The Si$_{As}$–V$_{As}$ center in ZB gallium(III) arsenide (charge 0, atom: As with 4 Ga at 2.40 to 2.48 Å, 4.1 Å from the defect) was studied in PBEsol ΔSCF on r2SCAN geometries (remark: such values missed their lab check; one k-point can split like atoms by about 0.3 eV), where its core-level As 3d binding-energy shift (relative to the perfect crystal) equals 0.16 eV.